Within GW (G0W0 from PBE), AlGaIn₂P₄ [Cm] is found to have a calculated lowest direct band-gap energy E_dir of 2.022 eV.

Within DFT (PBEsol), zinc-blende GaP [F4̄3m] (under uniaxial strain of -1% in the [110] direction) is found to have a calculated density of 4.170 g/cm³, an avg. NN distance rNN of 2.349 angstrom, a shortest Ga–X distance (X in the first shell) of 2.349 angstrom, a longest Ga–neighbour distance in the first coordination sphere of 2.356 angstrom and an average transverse strain of 0.229 %. In the lab, unstrained GaP (zincblende, F-43m) shows a density of 4.14 g/cm³ (300 K).

Within PET-OMat-S (machine-learned potential), Ni2SeO [P4/mmm] (at 7.5 GPa) is found to have an average volume per atom of 13 Å3/atom.

A sheet of Sb2OTe2 (-0.75% biaxial strain in its plane) was studied in DFT (PBE), where its harmonic average of the effective mass of holes over crystal directions equals 0.463 m_e, its elastic strain energy equals 0.830 meV/atom and its avg. in-plane σ2D (tension > 0) equals -0.336 N/m.

Re₃TiS₄Te₄ [R3m] was studied in DFT-LDA, where its ΔHf equals -0.6 eV per atom.

InAgS₂ [Ama2] was studied in DFT (PBEsol), where its energy relative to the ordered I4̄2d structure equals 45.07 meV/atom.

Within DFT (PBE), Zn₅MgO₆ [P3m1] ((0001) in-plane biaxial strain of +2%) is found to have an elastic strain energy of 6.106 meV/atom and an average in-plane normal stress (+ tensile, − compressive) of 3.917 GPa.

NaTl-type CdLi was studied in DFT-LDA, where its ΔHf equals -0.3 eV per atom.

Within DFT (PBEsol), BiV₃Sb [R3̄m] ((0001) in-plane biaxial strain of +0.5%) is found to have an average volume per atom of 18 Å3/atom.

ilmenite-type ZnGeO₃ (under uniaxial strain of +1% in the [11̄00] direction) was studied in DFT (PBE), where its CBM effective mass equals 0.21 m_e.

alpha-SnO [P4/nmm] was studied in DFT-LDA, where its N(E) within ~0.4 eV of EF equals 0.055 states/eV per atom and its energy relative to the Cmc21 phase equals -144.6 meV/atom.

Within r2SCAN meta-GGA, naquite (FeSi) ((111) in-plane biaxial strain of -1%) is found to have an elastic strain energy of 3.815 meV/atom and an average in-plane normal stress (+ tensile, − compressive) of -5.692 GPa.